DFT results

Within DFT (PBEsol), Ni2TiSi (Fm-3m) is found to have a D(E) averaged from about 0.2 eV below to about 0.2 eV above E_F of 0.617 states/eV per atom, a ⟨v_F⟩ of 3.019 10⁵ m/s, a Voigt–Reuss–Hill shear modulus of 32.77 GPa, a Young's modulus E in the Hill approximation of 93.45 GPa, a single-crystal elastic constant C11 of 220.4 GPa and a single-crystal elastic constant C12 of 204.1 GPa.
Within DFT (r2SCAN), InGa (Cmcm) is found to have a D(E) averaged from about 0.2 eV below to about 0.2 eV above E_F of 0.388 states/eV per atom and a ⟨v_F⟩ of 12.19 10⁵ m/s.
NiMnTaTi (F-43m) (at the lattice parameters of TiTaMnIr) was studied in DFT (r2SCAN), where its D(E) averaged from about 0.2 eV below to about 0.2 eV above E_F equals 0.817 states/eV per atom, its ⟨v_F⟩ equals 2.394 10⁵ m/s, its spin polarization P close to the Fermi level equals -23.95 % and its largest on-site spin moment equals 0.766 Bohr magnetons.
Ir3Cu (Cmmm) (+2.4% [100] uniaxial strain, lateral dimensions fixed) was studied in TASK, where its D(E) averaged from about 0.2 eV below to about 0.2 eV above E_F equals 1.407 states/eV per atom and its ⟨v_F⟩ equals 3.439 10⁵ m/s.
Within TPSS, TiPt2Se5Te (Cm) (at 1.5 GPa) is found to have a D(E) averaged from about 0.2 eV below to about 0.2 eV above E_F of 0.173 states/eV per atom.
Fe2Co (P-3m1) (-1.5% biaxial strain in the (0001) plane) was studied in DFT-LDA, where its D(E) averaged from about 0.2 eV below to about 0.2 eV above E_F equals 0.656 states/eV per atom, its spin polarization P close to the Fermi level equals -16.05 % and its largest on-site spin moment equals 2.592 Bohr magnetons.
Zn2PtNiSr (Cmcm) was studied in r2SCAN+rVV10 (remark: doubtful), where its D(E) averaged from about 0.2 eV below to about 0.2 eV above E_F equals 0.328 states/eV per atom.
PtPd5 (P4/mmm) was studied in r2SCAN+SOC, where its D(E) averaged from about 0.2 eV below to about 0.2 eV above E_F equals 1.908 states/eV per atom.
Rh2Re (Cmcm) ((010) plane strained biaxially by +2%, remaining dimensions unchanged) was studied in WC, where its D(E) averaged from about 0.2 eV below to about 0.2 eV above E_F equals 0.685 states/eV per atom.
Ta2CN (P3m1) was studied in optB88-vdW, where its D(E) averaged from about 0.2 eV below to about 0.2 eV above E_F equals 0.594 states/eV per atom and its ⟨v_F⟩ equals 3.447 10⁵ m/s.
Within WC, PbSnSr2Si (Pm) (-1.2% biaxial strain parallel to (010)) is found to have a D(E) averaged from about 0.2 eV below to about 0.2 eV above E_F of 0.382 states/eV per atom.
CoSi2 (I4/mcm) was studied in DFT (PBEsol), where its D(E) averaged from about 0.2 eV below to about 0.2 eV above E_F equals 0.350 states/eV per atom.
Within DFT (r2SCAN), Nb2Si (I4/mcm) is found to have a D(E) averaged from about 0.2 eV below to about 0.2 eV above E_F of 0.643 states/eV per atom, a directionally averaged bare plasma frequency of 3.221 eV, a Drude plasma frequency for light polarized in the basal plane of 2.757 eV, a bare c-axis plasma frequency ω_p,c of 3.991 eV, an orientationally averaged ρλ figure of merit of 18.59 10⁻¹⁶ Ω m² and a (ρλ)_ab of 23.03 10⁻¹⁶ Ω m².
Within DFT (r2SCAN), Cu2Rh (Immm) is found to have a D(E) averaged from about 0.2 eV below to about 0.2 eV above E_F of 1.018 states/eV per atom, a ⟨v_F⟩ of 3.186 10⁵ m/s, a directionally averaged bare plasma frequency of 5.672 eV and an orientationally averaged ρλ figure of merit of 7.429 10⁻¹⁶ Ω m².
Within MS0, BaGe3Si (I4mm) is found to have a D(E) averaged from about 0.2 eV below to about 0.2 eV above E_F of 0.377 states/eV per atom.
Within optB88-vdW, Ba2Sb (I4/mmm) (remark: doubtful) is found to have a D(E) averaged from about 0.2 eV below to about 0.2 eV above E_F of 0.612 states/eV per atom.
Within hybrid DFT (HSE06), Ni5SbTe2 (I4/mmm) (pressure: 2 GPa) is found to have a D(E) averaged from about 0.2 eV below to about 0.2 eV above E_F of 0.388 states/eV per atom.
Within r2SCAN+rVV10, La2CaGeO (P4/mmm) is found to have a D(E) averaged from about 0.2 eV below to about 0.2 eV above E_F of 0.805 states/eV per atom.
GaCuZr4 (I422) was studied in TM, where its D(E) averaged from about 0.2 eV below to about 0.2 eV above E_F equals 1.021 states/eV per atom.
ZrIn2Ga (I4/mmm) was studied in DFT-LDA, where its D(E) averaged from about 0.2 eV below to about 0.2 eV above E_F equals 0.291 states/eV per atom, its ⟨v_F⟩ equals 7.367 10⁵ m/s, its Voigt–Reuss–Hill shear modulus equals 66.77 GPa, its Young's modulus E in the Hill approximation equals 164.6 GPa, its single-crystal elastic constant C11 equals 174.3 GPa and its single-crystal elastic constant C12 equals 97.66 GPa.
MoRu3 (Pmm2) was studied in MS-PBEl, where its D(E) averaged from about 0.2 eV below to about 0.2 eV above E_F equals 0.882 states/eV per atom and its ⟨v_F⟩ equals 4.545 10⁵ m/s.
WMo2 (Cmme) (on the lattice of NbMo2) was studied in DFT-LDA, where its D(E) averaged from about 0.2 eV below to about 0.2 eV above E_F equals 0.602 states/eV per atom.
Within optB88-vdW, RuCoAl (Cmcm) (+1.6% biaxial strain in the (001) plane, other dimensions held) is found to have a D(E) averaged from about 0.2 eV below to about 0.2 eV above E_F of 1.077 states/eV per atom, a spin polarization P close to the Fermi level of -38.11 % and a largest on-site spin moment of 1.624 Bohr magnetons.
Within TM, CdAg (P4/mmm) is found to have a D(E) averaged from about 0.2 eV below to about 0.2 eV above E_F of 0.259 states/eV per atom and a ⟨v_F⟩ of 14.82 10⁵ m/s.